DFT results

r²SCAN gives a Va_Se× center in Cd4S3Se [Pm] (32-atom cell) a computed max. energy gap near EF of 1.903 eV and a computed E_gap (HOMO-LUMO) of 1.903 eV.
HSE06 gives MgZnSi2P4 [I-4] a computed max. energy gap near EF of 2.014 eV and a computed E_gap (HOMO-LUMO) of 2.014 eV.
HSE06 predicts that a Cl_N center (site 1 of 2) in orthorhombic BeSiN2 (6.25% Cl) has a computed max. energy gap near EF of 2.799 eV and a computed E_gap (HOMO-LUMO) of 2.716 eV.
HSE06 predicts that a Cl_S center (site 5 of 5) in Mg2Cd2ZnS5 [Imm2] (1 in 15) has a computed max. energy gap near EF of 2.588 eV and a computed E_gap (HOMO-LUMO) of 0.000 eV.
HSE06 gives a Va_Cd× center (site 2 of 5) in Cd5ZnS4Se2 [Cm] (24-atom cell) a computed max. energy gap near EF of 1.295 eV, a computed E_gap (HOMO-LUMO) of 0.000 eV and a maximum spin magnetic moment on a single atom of 0.409 μB.
DD-RSH-CAM gives AgGeTaO5 [C2/c] a computed max. energy gap near EF of 5.502 eV and a computed E_gap (HOMO-LUMO) of 5.502 eV.
PBE0 predicts that Hg2SeTe [I-42d] has a computed max. energy gap near EF of 0.986 eV and a computed E_gap (HOMO-LUMO) of 0.986 eV.
PBEsol predicts that SnBi11Se9O12 [Amm2] has a computed max. energy gap near EF of 0.622 eV and a computed E_gap (HOMO-LUMO) of 0.000 eV.